DFT results

pucherite (BiVO₄) was studied in HSE06, where its enthalpy of formation equals -1.95 eV per atom.
Ag₂HgSiSeS₃ (Cm, #8) was studied in HSE06, where its mean atomic volume equals 23.4 Å³ per atom.
Within HSE06, W11MoO36 (Pmmm) is found to have a calculated bandgap energy of 1.60 eV.
Within r2SCAN, MgPd (P4/mmm, #123) is found to have a mass density of 6.93 g/cm3, a cohesive energy of 3.62 eV per atom and a density of states at the Fermi level of 0.323 per eV per atom.
Within r2SCAN, the Zn interstitial in Y₃TaN₄ (Cmmm, #65) is found to have an intercalation voltage for one added Zn atom of -2.69 V, a change in cell volume induced by one extra zinc atom of 28.1 Å³ and a change in the cell's net magnetic moment due to a single zinc interstitial of 0.00 μB.
Within r2SCAN, Fe5AlSi4 (C2/m) is found to have a shear modulus of 167 GPa and a modulus of elasticity in tension of 415 GPa.
Within r2SCAN, the (112) surface plane of bct Sn (I4/mmm, #139) (remark: perhaps lowered by a distortion) is found to have a surface energy γ of 0.19 J m-2. In the lab, Sn (I41/amd) shows a mean surface energy of 0.68 J/m² (polycrystal).
MnRu₆Al₅ (Cmmm, #65) was studied in r2SCAN, where its magnetization M equals 0.00 μ_B/atom.
Within r2SCAN, interstitial H in Ti2ZnN (Cmcm) is found to have a binding energy Eb of one inserted H atom of 0.40 eV, a change in cell volume induced by one extra hydrogen atom of 1.2 Å³ and a change in the cell's net magnetic moment due to a single hydrogen interstitial of 0.00 μB.
Within r2SCAN, the (110) surface plane of Cu₂MgGeTe₄ (I4̄2m, #121) (remark: may be polar) is found to have a surface energy γ of 0.43 J m-2.
Within the study of doping limits (r2SCAN, against HSE06's band edges), LaYO2(O2) (Cm) is found to have a p-type pinning energy relative to the VBM of 0.22 eV.
Zr₅O₂ (C2/c, #15) was studied in r2SCAN, where its enthalpy of formation equals -1.71 eV per atom.
The (101̄) surface plane of CaLaMgTaO₆ (Pc, #7) (against: GaAs) was studied in band alignment (HSE06, as a correction to r2SCAN+rVV10), where its HSE06 conduction band offset relative to GaAs equals 2.47 eV, its HSE06 VBO for holes coming from GaAs equals 1.97 eV and its HSE06 limiting barrier height for carriers from GaAs equals 1.97 eV.
A neutral S vacancy in grumiplucite (Bi2HgS4) (C2/m) (S-rich) was studied in r2SCAN+rVV10, where its E_f equals 1.43 eV.
The (021) surface plane of Ti₃TaN₂ (P2₁/m, #11) was studied in r2SCAN, where its electron work function equals 3.19 eV.
beta-HfNI was studied in r2SCAN+rVV10, where its shear modulus equals 28 GPa and its modulus of elasticity in tension equals 72 GPa.